Q: What does PBEsol give for the GaAlP2 (010) surface (Pmc21) (13.3 Å film)?
A: The ionization potential (IP) is 5.44 eV.

Task: estimate the PBEsol result for the wurtzite CdO (11-20) surface (3.6 Å film).
Answer: ionization potential (IP) 5.69 eV